## Y2CoPt3Si4 [P-4m2]
DFT-PBEsol results
shear sound speed (polycrystalline): 2.514 km s⁻¹
θ_D from elastic constants: 331.4 K

## TiRh4Zn2Ge [I4mm]
SevenNet-l3i5 (machine-learned potential) results
shear sound speed (polycrystalline): 1.827 km s⁻¹
θ_D from elastic constants: 255.8 K

## Nb2Co3NiSi4 [P-4m2]
DFT-PBEsol results
shear sound speed (polycrystalline): 3.820 km s⁻¹
θ_D from elastic constants: 546.6 K

## MnHfSb2 [P-3m1]
HSE12 results
shear sound speed (polycrystalline): 2.175 km s⁻¹
θ_D from elastic constants: 248.1 K

## Be3ZnTe3S [Ima2]
PET-OMAD-S+D3(BJ) (machine-learned potential) results
shear sound speed (polycrystalline): 2.701 km s⁻¹
θ_D from elastic constants: 326.1 K

## Pt3Mn4 [R3]
DFT-PBEsol results
remark: not the ground state
shear sound speed (polycrystalline): 2.153 km s⁻¹
θ_D from elastic constants: 296.6 K

## MnPd2Co3 [C2/m]
DFT-PBEsol results
shear sound speed (polycrystalline): 2.729 km s⁻¹
θ_D from elastic constants: 394.1 K

## Al5As4Sb [I-4]
DFT-PBEsol results
shear sound speed (polycrystalline): 3.097 km s⁻¹
θ_D from elastic constants: 355.3 K

## silver(I) sulfide [Cmcm]
DFT-PBEsol results
shear sound speed (polycrystalline): 1.160 km s⁻¹
θ_D from elastic constants: 144.9 K
experiment: Ag2S (α, monoclinic, P21/c): Debye temperature = 70 K

## Ta4OsFe3 [P4/mmm]
DFT-PBEsol results
shear sound speed (polycrystalline): 2.312 km s⁻¹
θ_D from elastic constants: 317.7 K

## UCuBi2 [P4/nmm]
DFT-PBEsol results
remark: not the ground state
shear sound speed (polycrystalline): 1.571 km s⁻¹
θ_D from elastic constants: 183.4 K

## ordered Sn0.2Si0.8C [P3m1]
DFT (r2SCAN) results
shear sound speed (polycrystalline): 6.210 km s⁻¹
θ_D from elastic constants: 904.7 K

## TiV2Mo [Immm], constrained to the TiV2Cr lattice
DFT (r2SCAN) results
shear sound speed (polycrystalline): 2.926 km s⁻¹
θ_D from elastic constants: 411.7 K

## FeCo2Ir2ZnGa2 [Imma]
MACE-MPA-0 (machine-learned potential) results
shear sound speed (polycrystalline): 2.513 km s⁻¹
θ_D from elastic constants: 356.0 K

## BaTeH6 [C2]
DFT-PBEsol results
shear sound speed (polycrystalline): 1.539 km s⁻¹
θ_D from elastic constants: 216.1 K

## AgCuZnSnTe4 [Aem2]
PET-OMAD-S (machine-learned potential) results
shear sound speed (polycrystalline): 1.572 km s⁻¹
θ_D from elastic constants: 170.0 K